Relaxed structures from a DFT study of MoOCl4 adsorbed on Mo(110) precovered with 14.3 Al per nm²

They can include metastable forms and reference structures, such as a clean host or a free molecule. Learned potentials proposed many of the starting structures, and made any amorphous part.

A slab (Al16Cl4Mo65O, net moment 1.1 μB), relaxed in rev-vdW-DF2 with the first 32 atoms held:
86
Lattice="10.9074 0 0 -3.6358 10.2836 0 0 0 27.5" pbc="T T F"
Mo 0 0 6
Mo 2.727 0 6
Mo 5.454 0 6
Mo 8.181 0 6
Mo -0.909 2.571 6
Mo 1.818 2.571 6
Mo 4.545 2.571 6
Mo 7.272 2.571 6
Mo -1.818 5.142 6
Mo 0.909 5.142 6
Mo 3.636 5.142 6
Mo 6.363 5.142 6
Mo -2.727 7.713 6
Mo 0 7.713 6
Mo 2.727 7.713 6
Mo 5.454 7.713 6
Mo 0.909 1.285 8.226
Mo 3.636 1.285 8.226
Mo 6.363 1.285 8.226
Mo 9.089 1.285 8.226
Mo 0 3.856 8.226
Mo 2.727 3.856 8.226
Mo 5.454 3.856 8.226
Mo 8.181 3.856 8.226
Mo -0.909 6.427 8.226
Mo 1.818 6.427 8.226
Mo 4.545 6.427 8.226
Mo 7.272 6.427 8.226
Mo -1.818 8.998 8.226
Mo 0.909 8.998 8.226
Mo 3.636 8.998 8.226
Mo 6.363 8.998 8.226
Mo -1.818 5.145 10.438
Mo 0.913 5.129 10.442
Mo 6.354 5.142 10.435
Mo -0.012 7.709 10.44
Mo 2.708 7.726 10.438
Mo 5.433 7.73 10.429
Mo 8.168 7.728 10.436
Mo -0.006 0.015 10.461
Mo 2.73 0.001 10.47
Mo 5.441 0.005 10.473
Mo 8.175 0.009 10.459
Mo -0.906 2.572 10.463
Mo 1.835 2.562 10.479
Mo 4.549 2.569 10.481
Mo 7.276 2.578 10.467
Mo 3.641 5.13 10.454
Mo 8.188 3.896 12.642
Mo -0.937 6.392 12.629
Mo 1.807 6.405 12.614
Mo 4.525 6.444 12.592
Mo 7.251 6.464 12.607
Mo 6.325 9.017 12.644
Mo 0.914 1.275 12.668
Mo 6.408 1.293 12.687
Mo 9.095 1.304 12.726
Mo 0.021 3.841 12.669
Mo 2.763 3.851 12.699
Mo 5.493 3.858 12.731
Mo -1.858 8.982 12.662
Mo 0.865 8.958 12.687
Mo 3.613 9 12.681
Mo 3.663 1.264 12.792
Al 4.137 5.022 14.844
Al 0.344 7.325 14.815
Al 3.027 7.44 14.833
Al 5.758 7.476 14.818
Al 2.028 9.993 14.788
Al 2.231 2.316 14.882
Al 5.069 2.378 14.934
Al 7.854 2.503 14.872
Al -1.351 4.821 14.929
Al 1.399 4.874 14.88
Al 6.853 5.057 14.859
Al -2.391 7.367 14.875
Al -3.368 9.922 14.857
Al -0.673 9.942 14.865
Al 4.803 10.028 14.851
Al -0.411 2.277 14.969
O 6.571 2.361 16.158
Mo 5.721 0.878 17.136
Cl 3.862 2.577 17.082
Cl -0.028 9.677 17.073
Cl 4.38 10.182 17.128
Cl 5.573 0.28 19.376

A slab (Al16Cl4Mo65O, net moment 1.7 μB), relaxed in rev-vdW-DF2 with the first 32 atoms held:
86
Lattice="10.9074 0 0 -3.6358 10.2836 0 0 0 27.5" pbc="T T F"
Mo 0 0 6
Mo 2.727 0 6
Mo 5.454 0 6
Mo 8.181 0 6
Mo -0.909 2.571 6
Mo 1.818 2.571 6
Mo 4.545 2.571 6
Mo 7.272 2.571 6
Mo -1.818 5.142 6
Mo 0.909 5.142 6
Mo 3.636 5.142 6
Mo 6.363 5.142 6
Mo -2.727 7.713 6
Mo 0 7.713 6
Mo 2.727 7.713 6
Mo 5.454 7.713 6
Mo 0.909 1.285 8.226
Mo 3.636 1.285 8.226
Mo 6.363 1.285 8.226
Mo 9.089 1.285 8.226
Mo 0 3.856 8.226
Mo 2.727 3.856 8.226
Mo 5.454 3.856 8.226
Mo 8.181 3.856 8.226
Mo -0.909 6.427 8.226
Mo 1.818 6.427 8.226
Mo 4.545 6.427 8.226
Mo 7.272 6.427 8.226
Mo -1.818 8.998 8.226
Mo 0.909 8.998 8.226
Mo 3.636 8.998 8.226
Mo 6.363 8.998 8.226
Mo 2.715 0.007 10.442
Mo 1.796 2.586 10.438
Mo 4.534 2.58 10.434
Mo 7.262 2.561 10.449
Mo 2.736 7.715 10.45
Mo 1.813 10.275 10.442
Mo 4.551 10.278 10.449
Mo 9.976 2.578 10.452
Mo 6.37 5.139 10.473
Mo 9.079 5.142 10.477
Mo 0.895 5.159 10.452
Mo 3.625 5.152 10.453
Mo -2.725 7.71 10.469
Mo 0.006 7.722 10.463
Mo 5.472 7.705 10.469
Mo -3.633 10.282 10.455
Mo 6.322 1.245 12.613
Mo 0.889 1.324 12.623
Mo 3.623 1.308 12.637
Mo 2.702 3.877 12.614
Mo 0.925 9.024 12.64
Mo 9.09 1.261 12.668
Mo 5.41 3.843 12.653
Mo 8.128 3.781 12.709
Mo -0.012 3.882 12.708
Mo 1.852 6.446 12.712
Mo 4.565 6.414 12.659
Mo -0.863 6.489 12.687
Mo -1.8 9.037 12.69
Mo 3.672 9.002 12.674
Mo 6.393 8.996 12.662
Mo 7.302 6.393 12.767
Al -1.633 4.977 14.663
Al 7.546 2.085 14.844
Al 2.19 2.326 14.829
Al 3.891 4.805 14.845
Al -3.175 10.176 14.834
Al 4.901 2.235 14.88
Al -0.595 2.395 14.852
Al 6.61 4.708 14.915
Al 1.198 4.876 14.869
Al 3.222 7.435 14.915
Al 5.85 7.432 14.853
Al 0.527 7.454 14.934
Al -2.318 7.555 14.87
Al 2.286 9.958 14.917
Al -0.43 10.078 14.874
Al 5.036 9.957 14.956
O 0.445 5.975 16.195
Cl -0.626 2.981 17.111
Cl 7.204 4.882 17.146
Mo -1.196 5.434 17.183
Cl -1.853 7.782 17.174
Cl -1.539 5.114 19.461

A slab (Al16Cl4Mo65O, net moment 0.2 μB), relaxed in rev-vdW-DF2 with the first 32 atoms held:
86
Lattice="10.9074 0 0 -3.6358 10.2836 0 0 0 27.5" pbc="T T F"
Mo 0 0 6
Mo 2.727 0 6
Mo 5.454 0 6
Mo 8.181 0 6
Mo -0.909 2.571 6
Mo 1.818 2.571 6
Mo 4.545 2.571 6
Mo 7.272 2.571 6
Mo -1.818 5.142 6
Mo 0.909 5.142 6
Mo 3.636 5.142 6
Mo 6.363 5.142 6
Mo -2.727 7.713 6
Mo 0 7.713 6
Mo 2.727 7.713 6
Mo 5.454 7.713 6
Mo 0.909 1.285 8.226
Mo 3.636 1.285 8.226
Mo 6.363 1.285 8.226
Mo 9.089 1.285 8.226
Mo 0 3.856 8.226
Mo 2.727 3.856 8.226
Mo 5.454 3.856 8.226
Mo 8.181 3.856 8.226
Mo -0.909 6.427 8.226
Mo 1.818 6.427 8.226
Mo 4.545 6.427 8.226
Mo 7.272 6.427 8.226
Mo -1.818 8.998 8.226
Mo 0.909 8.998 8.226
Mo 3.636 8.998 8.226
Mo 6.363 8.998 8.226
Mo 1.802 2.587 10.435
Mo 4.537 2.587 10.436
Mo 7.269 2.572 10.435
Mo 9.986 2.58 10.438
Mo 3.611 5.151 10.444
Mo 1.82 10.28 10.45
Mo 4.552 10.27 10.45
Mo 6.357 5.142 10.454
Mo 9.081 5.142 10.473
Mo 0.894 5.153 10.462
Mo -2.727 7.715 10.478
Mo 0 7.723 10.482
Mo 2.72 7.723 10.46
Mo 5.471 7.714 10.463
Mo -3.623 10.27 10.466
Mo -0.907 10.28 10.451
Mo 0.899 1.306 12.597
Mo 3.638 1.321 12.614
Mo 6.353 1.281 12.615
Mo 9.093 1.262 12.623
Mo 5.429 3.85 12.643
Mo 4.504 6.422 12.599
Mo 8.158 3.822 12.686
Mo -0.012 3.865 12.695
Mo 2.715 3.87 12.657
Mo -0.922 6.442 12.672
Mo 1.78 6.443 12.714
Mo 7.242 6.375 12.724
Mo 0.953 9.03 12.72
Mo 3.683 8.999 12.681
Mo 6.421 8.987 12.725
Mo -1.756 9.018 12.757
Al 7.644 2.169 14.83
Al -0.593 2.297 14.82
Al 2.176 2.289 14.799
Al -1.494 4.878 14.802
Al 3.998 4.89 14.83
Al 5.616 7.346 14.812
Al -2.6 7.544 14.76
Al 4.92 2.294 14.861
Al 6.691 4.766 14.927
Al 1.286 4.869 14.858
Al 0.224 7.497 14.866
Al 3.006 7.452 14.852
Al 2.419 10.103 14.936
Al -3.009 10.243 14.928
Al -0.288 10.209 14.925
Al 5.167 10.024 14.955
O -2.599 7.522 16.564
Cl 0.832 4.802 17.072
Mo -1.495 6.185 17.087
Cl 0.264 7.993 17.149
Cl 7.332 4.781 17.192
Cl -1.214 5.635 19.314

A slab (Al16Cl4Mo65O, net moment 1.1 μB), relaxed in rev-vdW-DF2 with the first 32 atoms held:
86
Lattice="10.9074 0 0 -3.6358 10.2836 0 0 0 27.5" pbc="T T F"
Mo 0 0 6
Mo 2.727 0 6
Mo 5.454 0 6
Mo 8.181 0 6
Mo -0.909 2.571 6
Mo 1.818 2.571 6
Mo 4.545 2.571 6
Mo 7.272 2.571 6
Mo -1.818 5.142 6
Mo 0.909 5.142 6
Mo 3.636 5.142 6
Mo 6.363 5.142 6
Mo -2.727 7.713 6
Mo 0 7.713 6
Mo 2.727 7.713 6
Mo 5.454 7.713 6
Mo 0.909 1.285 8.226
Mo 3.636 1.285 8.226
Mo 6.363 1.285 8.226
Mo 9.089 1.285 8.226
Mo 0 3.856 8.226
Mo 2.727 3.856 8.226
Mo 5.454 3.856 8.226
Mo 8.181 3.856 8.226
Mo -0.909 6.427 8.226
Mo 1.818 6.427 8.226
Mo 4.545 6.427 8.226
Mo 7.272 6.427 8.226
Mo -1.818 8.998 8.226
Mo 0.909 8.998 8.226
Mo 3.636 8.998 8.226
Mo 6.363 8.998 8.226
Mo 3.621 5.146 10.44
Mo 6.356 5.143 10.431
Mo 9.084 5.143 10.432
Mo 2.714 7.725 10.442
Mo 5.437 7.733 10.435
Mo 8.168 7.708 10.439
Mo 0.008 0.005 10.475
Mo 5.459 0.011 10.452
Mo 8.168 0.02 10.477
Mo -0.898 2.558 10.465
Mo 1.816 2.569 10.464
Mo 4.558 2.57 10.464
Mo 7.274 2.573 10.465
Mo 0.915 5.145 10.453
Mo -0.013 7.714 10.459
Mo -0.912 10.28 10.471
Mo 3.686 1.302 12.644
Mo 0 3.861 12.615
Mo 5.442 3.89 12.65
Mo 8.193 3.865 12.647
Mo 7.22 6.396 12.608
Mo 4.53 6.479 12.618
Mo 3.599 9.033 12.643
Mo 9.132 1.292 12.699
Mo 2.757 3.862 12.689
Mo -0.926 6.406 12.654
Mo 1.809 6.407 12.668
Mo -1.873 8.938 12.697
Mo 0.905 8.969 12.669
Mo 6.337 8.994 12.656
Mo 0.963 1.272 12.772
Mo 6.37 1.3 12.794
Al -0.646 9.993 14.648
Al 4.037 5.064 14.82
Al -2.474 7.307 14.83
Al 0.352 7.386 14.84
Al 3.094 7.556 14.838
Al 4.808 9.972 14.822
Al -0.359 2.413 14.884
Al 2.366 2.369 14.946
Al 5.111 2.518 14.941
Al 1.298 4.82 14.868
Al -1.407 4.852 14.882
Al 6.769 4.864 14.896
Al 5.785 7.424 14.894
Al -3.354 9.926 14.924
Al 7.843 2.388 14.951
Al 1.984 10.059 14.954
O 3.756 2.181 16.198
Mo 3.643 0.361 17.023
Cl -0.019 8.054 17.007
Cl 1.045 0.189 17.104
Cl 6.085 0.35 17.278
Cl -0.199 10.208 19.302
